Computed values

Crystal  Symmetry  Case  Method  Remark  Result
Pb3CdSSe3  R3m  +2% biaxial strain in the (0001) plane  DFT-PBEsol  -  computed minimum direct band gap 0.298 eV
PbBeS2  #140  -  DFT (LDA)  -  average volume per atom 18 Å³ per atom
Ir2TlPb2  P-3m1  +1.2% uniaxial strain along [0001]  PET-OMat-S (machine-learned potential)  -  ΔE vs. the undeformed cell 0.318 meV atom⁻¹; uniaxial tensile stress (negative in compression) 0.405 GPa
YF3 (yttrium trifluoride)  #167  -  DFT-r2SCAN  doubtful: it includes the strain energy of another functional's geometry  ΔE (vs. Pm-3m phase) 0.20 meV atom⁻¹